r²SCAN predicts that Ga2 In2 P1 Sb3 in P3m1 (uniaxial strain ε = -0.8% along [0001]) has an atomic volume of 30 Å3/atom.
MACE-MPA-0 (machine-learned potential) predicts that WPtCu in P4/nmm (+1% biaxial strain in the (110) plane) (remark: without LO-TO splitting) has a top zone-centre optical mode of 200 cm-1.
PBEsol+DMFT gives Ti2TaAl5 in Pmmm a computed electronic band gap of 0.0 eV.
r²SCAN predicts that Br3 I1 O2 V2 in P1 has a magnetization M of 0.2 μB/atom.